hafnium tungstate in P-3m1, (0001) plane strained biaxially by -1.6%
functional: DD-r²SCANH
calculated minimum direct band gap: 6.835 eV

NiCuTe in F-43m
functional: DFT-HSE06
DOS within ~0.2 eV of E<sub>F</sub>: 0.392 states/eV per atom
mean Fermi velocity ⟨v<sub>F</sub>⟩: 7.974 10⁵ m/s

Sn<sub>3</sub>SeS<sub>5</sub> in P3m1, (0001) plane strained biaxially by +0.75%
functional: r²SCAN+D3(BJ)
strain perpendicular to the (0001) plane: -0.616 %

Al3NP2 in P3m1, -2% biaxial strain in the (0001) plane
functional: DFT-PBEsol
elastic strain energy: 8.681 meV per atom
mean in-plane stress (negative in compression): -4.229 GPa